CaTlSbBr2Cl4 (C2) / DFT (r2SCAN) / cell volume per atom 34.1 A^3/atom
BiSbSeTe2 (P2/m), +1.5% axial strain along [010] at fixed cross-section / HSE12 / calculated Eg 0.63 eV